Simulation summary

r²SCAN+rVV10 run on bare copper(111), SiH2I2 adsorbed on a full inhibitor layer of butanethiol (bound by BuSH → C4H9S* + ½ H2; 6.1 per nm²), surface cell area 1.48 nm² finished: closest I···H contact, I of the molecule to H of an inhibitor = 3.47 Å, elevation of the precursor's Si above the highest non-hydrogen atom of the undisturbed layer = 3.4 Å, net Bader charge of the adsorbed molecule = 0.02 e
r2SCAN run on CoSi2 (space group #225), fluorite structure, uniaxial compression along [110], other stress components relaxed (remark: not checked against measurements; approximate; only a few wavevectors were tested) finished: ideal strength (true stress, limited by phonon instability) = 8.28 GPa, engineering compression strain at which the crystal first becomes unstable = 5.7 %
rev-vdW-DF2 run on CHCHCHCHCCC on the (110) surface of molybdenum (remark: this method missed its lab check) finished: formation energy referenced to gas-phase CH4 and H2 = 5.63 eV
PBEsol (partly with r²SCAN force constants) + T-matrix and Boltzmann transport run on α-Al2O3 (space group R-3c), Ga on Al's site, neutral, 1e20 defects/cm³, averaged over directions (remark: the same calculation in r2SCAN missed its lab check) finished: phononic thermal conductivity kph at 200 K = 54.1 W/(m·K), phononic thermal conductivity kph at 400 K = 22.5 W/(m·K), phononic thermal conductivity kph at 600 K = 14.8 W/(m·K)
r²SCAN+rVV10 run on a-HfO2 slab with 6.7 surface OH per nm², reaction Hf(NMe2)4 → HfC8H24N4(H)* (in which the surface's O-H bond parts, with what it took from the surface in brackets; Hf(NMe2)4 = tetrakis(dimethylamido)hafnium) at a full inhibitor layer of (dimethylamino)trimethylsilane (bound by SiMe3(NMe2) + H* → SiC3H9* + C2H7N; 2.5 per nm²), less one molecule per cell,, surface cell area 1.19 nm² (remark: not checked against measurements; one patch of a glass that a learned potential made) finished: ΔEr for forming the adsorbed products from the non-interacting reactants = -1.45 eV
r2SCAN run on amorphous multicomponent oxide with In, Ga and Zn cations in a mole ratio of 5:1:6, O atom (bonded to 2 In, 1 Ga and 1 Zn; 2.98 Å from the defect) at an O vacancy (charge +2; the missing O was bonded to 2 In and 2 Zn; nearest metals Zn at 1.9 Å, In at 2.2 Å, In at 2.3 Å, Zn at 2.6 Å and Ga at 3.2 Å) (remark: such values missed their lab check; a learned potential made the glass) finished: ¹⁷O quadrupole coupling constant (C_Q) = 3.60 MHz, quadrupolar asymmetry = 0.27
HSE06 run on (O2)_Se defect in isolated 1L 1T-PtSe2 (remark: the same atoms are lower as another defect; such values missed their lab check) finished: E(0/−) - E_VBM = 2.03 eV, E_CBM - E(0/−) = -0.05 eV, (0/-1) transition level referenced to vacuum = -4.10 eV
CCSD(T) with measured sublimation enthalpies and rev-vdW-DF2's formation energy of the solid run on the reaction Ni(Me-amd)2(g) + 2 SiH3N(CH3)2(g) → NiSi2(s) + 2 HMe-amd(g) + 2 CH3NCH2(g) + 3 H2(g), HMe-amd: N,N'-dimethylacetamidine, Me-amd: N,N'-dimethylacetamidinate finished: ΔH_rxn(298 K) = 0.27 eV
r²SCAN+rVV10 run on θ-TaN(0001) with a full layer of NH in the next N sites and adsorbed H2O, molecular adsorbate, areal density 1.12 nm⁻² (remark: not checked against measurements; an idealized termination) finished: adsorption energy (negative if bound) = -0.32 eV
LDA run on polar orthorhombic (Pca21) ZrO2 with Ca on 3.12% of the cation sites and compensating vacancies on 1.56% of the O sites, (111) film at -2% biaxial strain, one quasi-random Zr31CaO63 cell, uniform polarization reversal through the tetragonal structure (remark: not checked against measurements) finished: energy barrier for polarization reversal = 26.9 meV per formula unit, E_reversed − E_initial (dopants fixed in place) = 18.9 meV per formula unit, ½ΔP on switching, c-axis component = 53.1 μC/cm2
r2SCAN run on zinc blende AlN with Cr on 33.3% of the cation sites, stress-free, one quasi-random Al32Cr16N48 cell (remark: not checked against measurements; a structure has almost no gap, so the k-mesh may be too coarse; an electronic state is unsure) finished: ΔE vs. wurtzite (B4) = 4.3 meV per formula unit
ωB97X-D3(BJ) run on silylation channel of the gas-phase Si(CH3)4 + Si2H6 reaction leading to CH3Si(CH3)2SiH3 + SiH3CH3 finished: entropy of reaction at 298 K and 1 bar = 18.2 J/(mol K), zero-point vibrational energy contribution to the heat of reaction = 1.0 kJ mol⁻¹
rev-vdW-DF2//r²SCAN+rVV10 run on a-SiO2 slab with 4.1 surface OH per nm², tetrakis(dimethylamido)hafnium adsorbed on a full inhibitor layer of 2,2,6,6-tetramethyl-3,5-heptanedione (enol) (bound by Hthd + OH* → C11H19O2* + H2O; 1.4 per nm²), surface cell area 1.45 nm² (remark: not checked against measurements; one patch of a glass that a learned potential made; the reference layer relaxed to a lower form; the slab has a lower form) finished: molecular E_ads, negative for exothermic adsorption = -0.77 eV
transition-state theory on ωB97M-V//PBE0-D3(BJ) run on gas-phase reaction GaH2(NHtBu) → GaH + tBuNH2 (remark: not checked against measurements) finished: log10 k∞ (s⁻¹) at 200 °C = -14.3, log10 k∞ (s⁻¹) at 300 °C = -9.4, log10 k∞ (s⁻¹) at 400 °C = -6.0
r2SCAN run on amorphous In-Ga-Zn oxide (In:Ga:Zn = 4:2:3), O atom (bonded to 3 In; 3.45 Å from the defect) at an O vacancy (charge 0; the missing O was bonded to 2 In, 1 Ga and 1 Zn; nearest metals In at 1.7 Å, Zn at 1.9 Å, In at 2.5 Å, Ga at 2.6 Å and Zn at 3.5 Å) (remark: not checked against measurements; a learned potential made the glass; it may ionize in a larger cell; with the core hole its sign may differ) finished: O 1s XPS binding energy shift (initial-state approximation) referenced to the mean of all O sites in the defect-free film = -0.66 eV, initial-state oxygen 1s core-electron binding energy minus that of the same atom without the defect = -0.29 eV
PBEsol on rescaled r²SCAN geometries (VASP) run on Si (space group #227), Pt interstitial at the (111) intrinsic stacking fault, 0 charge state, referenced to its preferred site in the bulk (remark: not checked against measurements) finished: E_site at d = 0.0 Å from the fault center (next to 6 Si) = -0.378 eV
PBEsol run on rutile TiO2, (101) film at +0.5% biaxial strain, space group P1 (remark: not checked against measurements; its symmetry isn't settled) finished: minimum Γ-point optical phonon wavenumber (24-atom cell, without LO/TO splitting) = 9 1/cm, maximum optical phonon frequency at Γ (24-atom cell, LO–TO splitting neglected) = 789 1/cm
PBEsol run on ZnInGaO4 (space group #160), substitutional P impurity at the Zn site, ordered structure, +3 charge state (remark: its small supercell probably lowers the symmetry) finished: on-site IFC of P (softest axis) = 44.7 eV/Å², P self-force constant in the principal direction of intermediate stiffness = 54.9 eV/Å², on-site spring constant k_max of phosphorus in the direction of greatest stiffness = 55.1 eV/Å²
binary-encounter-Bethe (BEB) theory on Hartree-Fock orbitals with an ωB97M-V threshold run on gaseous Rh(acac)(C4H6), name: (acetylacetonato)(butadiene)rhodium (remark: not checked against measurements; Hartree-Fock's electronic state may differ from DFT's) finished: electron-impact TICS at 8 eV = 0.119 Å², electron-impact TICS at 10 eV = 0.617 Å², electron-impact TICS at 12 eV = 1.80 Å², electron-impact TICS at 15 eV = 4.20 Å², electron-impact TICS at 20 eV = 9.84 Å², electron-impact TICS at 30 eV = 18.8 Å²
PBEsol on r²SCAN geometries run on RuTi (space group #221), neutral Ti-site vacancy (remark: not checked against measurements) finished: formation energy referenced to bulk Ti = 3.66 eV
harmonic transition-state theory on rev-vdW-DF2 run on dissociation of adsorbed CH2CHCCH into adsorbed CHCHCCH and H on Ni/Si-terminated NiSi(010) (b < a < c setting) (remark: this method missed its lab check on barriers) finished: log10(kf/s⁻¹) at 200 °C = 4.3, log10(kf/s⁻¹) at 300 °C = 5.9, log10(kf/s⁻¹) at 400 °C = 7.0, log10 of the reverse rate coefficient in s⁻¹ per surface site at 300 °C, for unit coverages of the reacting species = 5.9, log10 of the reactive uptake coefficient per gas-surface collision at T = 300 °C = 0.0
LDA run on (001)-oriented TiO2/SnO2 superlattice in the rutile structure, alternating 3 and 3 cation planes, zero stress (remark: not checked against measurements) finished: formation energy ΔEf with respect to 0.5 TiO2 + 0.5 SnO2, both in the rutile structure = 87.2 meV per formula unit
BEEF-vdW on rescaled rev-vdW-DF2 geometries run on substitutional C atom in the top layer of Pd(100), relaxed C position: off-site (remark: the same calculation in rev-vdW-DF2 missed its lab check on pure metals) finished: substitutional defect formation energy (μ_C from gaseous CH4 minus 2 H2, μ_Pd from bulk solid Pd) = 1.92 eV, segregation energy relative to the equivalent site 3.9 Å below the surface (negative if this site is favored) = -0.54 eV
r²SCAN+rVV10 run on tetragonal (P42/nmc) phase of Hf0.5Zr0.5O2 with cation-site Al on 12.5% of cation sites and anion-site F on 6.25% of anion sites, fully relaxed Hf14Zr14Al4O60F4 supercell, one special quasi-random structure (remark: the tetragonal cell is distorted, and is tetragonal only on average) finished: mean BEC of Al = 3.31 e, mean BEC of Hf = 5.16 e, mean BEC of Zr = 5.22 e, mean BEC of O = -2.55 e, mean BEC of F = -1.46 e
r²SCAN+rVV10 run on La,Ce-codoped polar orthorhombic (Pca2_1) HfO2 with La on 6.25% and Ce on 3.12% of the cation sites and compensating vacancies on 1.56% of the O sites, fully relaxed Hf29La2CeO63 supercell, one special quasi-random structure finished: cell volume divided by the number of cation sites = 34.04 Å^3, mean anion polar displacement (fluorite reference) = 0.265 Å
HISS run on a-Al2O3/a-SiO2 interface with a nearby oxygen vacancy, z = 0.6 Å into amorphous Al2O3, with z = 0 at interface 1 (remark: one site in one model; a metastable level in HSE06; the same calculation in HSE06 missed its lab check) finished: +1/0 trap level above the valence band edge of amorphous Al2O3 = 2.73 eV
ωB97M-V//ωB97X-D3(BJ) run on process e⁻ + Fe(CO)2(NO) → Fe(CO)2⁻ + NO (DEA, gas phase) (remark: not checked against measurements; spin-contaminated; a ground state's spin is unsure) finished: 0 K thermochemical threshold energy = 1.06 eV
ωB97M-V//ωB97X-D3(BJ) run on gas-phase dissociation Hhfac⁺ → CF3C(OH)CHCO + CF3⁺, parent molecule: hexafluoroacetylacetone (enol) (remark: not checked against measurements) finished: dissociation energy at 0 K = 2.54 eV
RPBE run on grain boundary diffusion of Cu along the Σ3(112)[1-10] symmetric tilt boundary of fcc Al (remark: the same calculation in r2SCAN missed its lab check) finished: Q = E_f + Em along [1-10] (E_f = 0 if no defect must form) = 0.66 eV, Q = E_f + Em along [11-1] (E_f = 0 if no defect must form) = 1.21 eV
r2SCAN run on Cl substituting for Si at the coincidence interface of tetragonal MoSi2(110) with Si-terminated 3C-SiC(111), solute on the most compressed Si site, one per 0.71 nm², 4:9 cell match, 0.1° rotation, SiC strain -2% and -2.3% (remark: not checked against measurements; an idealized interface, with no sites tried inside the SiC) finished: segregation energy relative to a substitutional site in bulk MoSi2 (negative = favorable segregation) = -1.00 eV
rev-vdW-DF2 run on Pt in place of one Rh atom 4.0 Å below the Rh(110) surface finished: Pt height above the topmost atoms of the clean surface = -3.93 Å, off-centre displacement of the platinum atom = 0.02 Å, d_min(Pt–Rh) = 2.68 Å, net Bader charge of Pt = -0.25 e, greatest distance moved by a host atom = 0.04 Å
HSE06 run on free-standing 1T-SnS2 monolayer with P at the S site finished: most positive stable charge state = 1 e, minimum stable defect charge q_min = -1 e